1. ZnInGaO4 (space group R3m), La on Ga's site, ordered model, neutral: r2SCAN La displacement from the ideal lattice site 0.08 Å
2. bixbyite In2O3 (space group Ia-3), La on In's site, C2-symmetric In site, neutral: r2SCAN La displacement from the ideal lattice site 0.04 Å